Computed values

Formula, Symmetry, System, Theory, Remark, Substitution energy E_sub [eV]
Cd5Se7Zn2, No. 160, "Bi on the Se site (Bi_Se) (site 3 of 7), 1 in 21", LDA, doubtful: it includes the strain energy of another functional's geometry, 2.39